When Ba2PbCeO6 [R-3] is calculated with r²SCAN, the energy above hull (E$_{hull}$) is 0.0 meV atom⁻¹, the energy of cohesion is 5.49 eV atom⁻¹, the crystal density is 7.25 g cm⁻³ and the formation energy per atom including spin-orbit coupling is -2.674 eV atom⁻¹. We ran r2SCAN+rVV10 on OsRbCl$_{2}$F$_{6}$ [Pmmn] and found that its average QTAIM charge of Rb is 0.92 e, its average QTAIM charge of Os is 2.76 e, its average QTAIM charge of Cl is 0.02 e and its average QTAIM charge of F is -0.62 e. We ran r²SCAN on Co$_{2}$Y$_{2}$B$_{2}$C [C2/m] and found that its Y-site V$_{zz}$ is 4.61 ×10²¹ V/m², its electric field gradient asymmetry η at the yttrium nucleus is 0.35, its Co-site V$_{zz}$ is -1.83 ×10²¹ V/m², its electric field gradient asymmetry η at the cobalt nucleus is 0.17, its Co NQCC (absolute value) is 18.6 MHz and its Co NQR frequency ν$_{NQR}$ (highest line) is 3.98 MHz. We ran r²SCAN on LaSrGe [Pnma] and found that its ρλ along the worst axis is 167 ×10⁻¹⁶ Ω m² and its degree of spin polarization of the current is 74 %.